## CaHgPb [P63/mmc]
DFT (r2SCAN) results
real part of the dielectric constant at a wavelength of 633 nm: -9.2
imaginary part of the relative permittivity at 633 nm: 28